First-principles data

According to DFT (r2SCAN), orthorhombic Sn6Sr8SiGe in Fmm2 has a mean separation ⟨d⟩ between germanium and its 2 closest neighbors of 2.844 Å.